gas-phase dissociative electron attachment e⁻ + Al(OEt) → Al + OEt⁻ by CCSD(T)//ωB97X-D3(BJ) (remark: not checked against measurements) → thermochemical threshold energy at 0 K 3.42 eV
gas-phase dissociative electron attachment e⁻ + TiF(NMe2) → TiF⁻ + NMe2 by r2SCAN-D4//ωB97X-D3(BJ) (remark: not checked against measurements) → thermochemical threshold energy at 0 K 2.76 eV
AlBr + H⁻ channel of DEA to gaseous AlHBr by ωB97M-V//ωB97X-D3(BJ) (remark: not checked against measurements) → thermochemical threshold energy at 0 K 0.60 eV
dissociative electron capture by gaseous PBr<sub>3</sub> to give PBr<sub>2</sub>⁻ and atomic bromine by ωB97M-V//ωB97X-D3(BJ) (remark: not checked against measurements) → thermochemical threshold energy at 0 K 0.69 eV
gas-phase fragmentation of Al(CF<sub>3</sub>)<sub>3</sub> into separated Al(CF<sub>3</sub>)<sub>2</sub>⁺ (isomerized) and CF<sub>3</sub>⁻ ions by inelastic electron scattering by ωB97M-V//ωB97X-D3(BJ) (remark: not checked against measurements) → thermochemical threshold energy at 0 K 6.45 eV
gas-phase dissociative electron attachment e⁻ + InMe(vinyl) → In(vinyl) + CH3⁻ by ωB97M-V//ωB97X-D3(BJ) (remark: not checked against measurements) → thermochemical threshold energy at 0 K 1.04 eV
NbF<sub>3</sub> + O⁻ channel of DEA to gaseous NbOF<sub>3</sub> by r2SCAN-D4//ωB97X-D3(BJ) (remark: not checked against measurements; a ground state's spin is unsure) → thermochemical threshold energy at 0 K 6.43 eV
dissociative electron capture by gaseous C<sub>2</sub>HF<sub>3</sub> to give C<sub>2</sub>F<sub>3</sub>⁻ and atomic hydrogen, parent molecule: trifluoroethylene by PBE0-D3(BJ)//ωB97X-D3(BJ) (remark: not checked against measurements) → thermochemical threshold energy at 0 K 2.73 eV
gas-phase ion-pair formation e⁻ + MoCl5(NMe3) → MoCl4(NMe3)⁺ + Cl⁻ + e⁻ by r2SCAN-D4//ωB97X-D3(BJ) (remark: not checked against measurements) → thermochemical threshold energy at 0 K 6.19 eV
gas-phase dissociative electron attachment e⁻ + IrMe → Ir + CH3⁻ by B2GP-PLYP-D3(BJ)//ωB97X-D3(BJ) (remark: not checked against measurements) → thermochemical threshold energy at 0 K 2.90 eV
gas-phase dissociative electron attachment e⁻ + GeMe2I2 → GeMe2I⁻ + I by PBE0-D3(BJ)//ωB97X-D3(BJ) (remark: not checked against measurements) → thermochemical threshold energy at 0 K 0.81 eV
the gas-phase ion-pair formation e⁻ + AlMe2(NMe2) → AlMe(NMe2)⁺ + CH3⁻ + e⁻ by B2GP-PLYP-D3(BJ)//ωB97X-D3(BJ) (remark: not checked against measurements) → thermochemical threshold energy at 0 K 9.74 eV
dissociative electron capture by gaseous MoOCl to give MoO⁻ and atomic chlorine by B2GP-PLYP-D3(BJ)//ωB97X-D3(BJ) (remark: not checked against measurements; a ground state's spin is unsure) → thermochemical threshold energy at 0 K 3.74 eV
Ga⁺ + NH<sub>3</sub> + 2e⁻ product channel in the electron ionization of gas-phase Ga(NH<sub>3</sub>) by ωB97M-V//ωB97X-D3(BJ) (remark: not checked against measurements) → thermochemical threshold energy at 0 K 6.23 eV
gas-phase EI fragmentation pathway ZrCl<sub>3</sub>(NH<sub>2</sub>) + e⁻ → ZrCl<sub>2</sub>(NH<sub>2</sub>) + Cl⁺ + 2e⁻ by PBE0-D3(BJ)//ωB97X-D3(BJ) (remark: not checked against measurements) → thermochemical threshold energy at 0 K 17.90 eV
gas-phase dissociative electron attachment e⁻ + NbO(OMe)2 → NbO(OMe)⁻ + OCH3 by r2SCAN-D4//ωB97X-D3(BJ) (remark: not checked against measurements; a ground state's spin is unsure) → thermochemical threshold energy at 0 K 3.68 eV